DFT results

compound, symmetry, case, method, remark, result
Hf3MoC4, Cmmm, -, PBEsol, -, elastic Debye temperature 592.1 K
Ru2La2SiGe, "Imma, no. 74", -, vdW-DF3-opt2, -, energy of formation -0.72 eV per atom
LaCu2Al3, P6/mmm, -, PBEsol, -, resistivity at 300 K 17.8 μΩ cm
Ag2MgSiS4, "I-4, no. 82", -, BEEF-vdW, -, energy of formation -0.73 eV per atom
Ag2Cs3Cl, "P4/mmm, no. 123", -, SevenNet-l3i5 (machine-learned potential), without LO-TO splitting, top optical phonon 86 cm⁻¹
PbB2GeO6, R-3, on the lattice of CaB2GeO6, HSE06, without LO-TO splitting, top optical phonon 1337 cm⁻¹
Mo4MgGeC2, P-6m2, -, HSE06, -, calculated band gap 0.00 eV
Ir3Si2, "P-3m1, no. 164", -, r2SCAN, -, "density of states within about 0.2 eV of the Fermi level 0.191 states/eV per atom; Drude plasma energy (mean over directions) 6.538 eV; Drude plasma energy (in the basal plane) 6.808 eV; Drude plasma energy (along c) 5.962 eV; resistivity times mean free path, ρλ (mean over directions) 12.89 10⁻¹⁶ Ω m²; resistivity times mean free path, ρλ (in the basal plane) 11.96 10⁻¹⁶ Ω m²"
Al3BN2P2, Cm, -, PET-OMat-S (machine-learned potential), -, bulk modulus 132 GPa
Ga2B3P5, "Imm2, no. 44", -, PBEsol, -, energy of formation -0.26 eV per atom
Al3RhWTi, "Amm2, no. 38", -, HSE06, -, density of states within about 0.2 eV of the Fermi level 0.333 states/eV per atom
PtSnS2Se2, "P-3m1, no. 164", +2% biaxial strain parallel to (0001), rev-vdW-DF2, doubtful: it relaxed to a cell whose proportions differ from the given one's by over 8%; without LO-TO splitting, top optical phonon 294 cm⁻¹
Cu2STe, P-4m2, -, HSE06, -, volume 20.9 Å³ per atom
BiCa, "P63/mmc, no. 194", -1.6% biaxial strain parallel to (0001), r2SCAN, -, volume 33.8 Å³ per atom
Sb3As, R-3m, -, PBEsol, without LO-TO splitting, top optical phonon 167 cm⁻¹
Zn3Sc2O6, R3m, -, RS-DDH, -, calculated smallest direct gap 4.412 eV